According to r2SCAN meta-GGA, an In substitutional on Au in monoclinic Au4Ti (C2/m, #12) (substituted fraction x = 1/24) (remark: doubtful: the average over energy may be far from the value at the Fermi level itself, and can even change the other way) has a density of states within about 0.4 eV of the Fermi level of 0.718 states/eV per atom. According to AM05, monoclinic Ag4YMg8 (C2/m, #12) has a density of states within about 0.4 eV of the Fermi level of 0.494 states/eV per atom.